Task: estimate the PET-OMat-S (machine-learned potential) result for the (001) surface of Ni2GeSi (space group P21) (4.7 Å film).
Answer: surface energy σ 0.65 J/m²

Task: estimate the PBE+D3(BJ) result for a 2D sheet of zirconium ditelluride (space group P-3m1) (2 layers).
Answer: work function φ 4.88 eV

Task: estimate the SevenNet-l3i5 (machine-learned potential) result for a substitutional Ga impurity at the Si site (GaSi) in ScInSi2O7 (space group C2) (1 in 6).
Answer: ΔE_sub 4.80 eV

Task: estimate the DFT-PBEsol result for a neutral Ag vacancy in rock-salt AgCl (space group Fm-3m) (32-atom cell).
Answer: mean outward displacement of first-shell atoms from the defect site 0.077 Å and maximum change in position of a host atom 0.077 Å

Task: estimate the DFT-PBEsol result for a substitutional Pt impurity at the Fe site (PtFe) in KFe2As2 (space group I4/mmm) (1 in 10).
Answer: cell parameter a 3.772 Å, lattice parameter c 13.58 Å, average distance from the impurity site to the 8 nearest atoms 2.565 Å and volume change per atom 2.353 %

Q: What does DFT-PBEsol give for neutral antisite Sn on the Se sublattice (SnSe) in Sn2GeSeTe2 (space group P3m1) (24-atom cell, from the pure elements) (remark: doubtful)?
A: The formation enthalpy is 1.42 eV.

Q: What does DFT-r2SCAN give for a substitutional Bi impurity at the Si site (BiSi) in Hf2CSi (space group Pmn21) (1 in 8) (remark: doubtful: it includes the strain energy of another functional's geometry)?
A: The ΔE_sub is 0.56 eV.

Task: estimate the DFT-PBEsol result for protactinium diantimonide(100) (space group P4/nmm) (4.3 Å film).
Answer: work function φ 4.71 eV

Q: What does revPBE give for a substitutional As impurity at the Te site (AsTe) (next to 2 Bi and 4 Sb) in a sheet of BiSbTe3 (8.33% As)?
A: The theoretical maximum bandgap in the neighbourhood of the Fermi energy is 0.630 eV and the theoretical occupied-unoccupied gap is 0.000 eV.

Task: estimate the HSE06@PBE result for the (010) surface of InGaAlSb3 (space group Imm2) (8.9 Å film).
Answer: valence band maximum below the vacuum level 4.89 eV

In experiments on SnS2 (P-3m1), the band gap is 2.27 eV (monolayer).
Task: estimate the PBE+D3 result for a 2D sheet of 2H-tin disulfide (space group P-3m1) (1 layer).
Answer: theoretical E_gap 1.56 eV

Task: estimate the PBEsol+D3 result for ordered Cd0.5Hg0.5Te(100) (space group Pmn21) (4.6 Å film).
Answer: valence band maximum below the vacuum level 5.40 eV